DFT results

- w-aluminium nitride, lithium at the aluminum position (LiAl), charge -1, spin 1/2, about C3v symmetry, nucleus: Al with 4 N at 1.89 to 1.91 Å, 2.83 Å from the atom with the most spin: DD-PBE0 on HSE06 geometries (remark: the isotropic part lacks core polarization) ²⁷Al isotropic hyperfine coupling constant 5.53 MHz, ²⁷Al dipolar hyperfine coupling b (A∥ = a_iso + 2b) 0.38 MHz
- alpha-aluminum(III) oxide [R-3c], germanium-nitrogen pair (GeAl–NO), charge +1, spin 1/2, about C1 symmetry, nucleus: Al with 5 O at 1.82 to 2.01 Å and 1 N at 2.10 Å, 2.1 Å from the atom with the most spin: HSE06 (remark: the isotropic part lacks core polarization) ²⁷Al isotropic hyperfine coupling constant 0.25 MHz, ²⁷Al dipolar hyperfine coupling b (A∥ = a_iso + 2b) 3.75 MHz